First-principles data

| formula | symmetry | system | functional | theoretical largest E_g near the Fermi energy [eV] | theoretical energy gap between occupied and unoccupied states [eV] |
|---|---|---|---|---|---|
| orthorhombic CsCuSe4 | No. 19 | V_Se⁰ (next to 1 Cu and 1 Se), 48-atom cell | WC | 0.602 | 0.602 |